wurtzite AlN (P63mc), Zn on Al's site next to Zn on Al's site, charge +1, spin 3/2, about Cs symmetry, nucleus: N with 3 Al at 1.89 to 1.91 Å and 1 Zn at 2.17 Å, with the most spin, mean of 2 alike
functional: PBEsol on HSE06 geometries
isotropic ¹⁴N hfcc: 3.36 MHz
¹⁴N anisotropic hyperfine constant b (A∥ = a + 2b): 6.28 MHz
¹⁴N nuclear quadrupole coupling constant: 3.71 MHz
∫(ρ↑ − ρ↓) dV over the atom's Voronoi cell: 0.413 electrons

h-boron nitride, silicon-beryllium pair (Si_B–Be_B), at the measured lattice, charge -1, spin 1/2, about C1 symmetry, nucleus: N with 3 B at 1.44 to 1.45 Å, 3.78 Å from the atom with the most spin
functional: r2SCAN on HSE06 geometries
remark: this charge is never the stable one; in a test radical the isotropic part was over 25% off the all-electron value
isotropic ¹⁴N hfcc: 2.73 MHz
¹⁴N anisotropic hyperfine constant b (A∥ = a + 2b): 0.47 MHz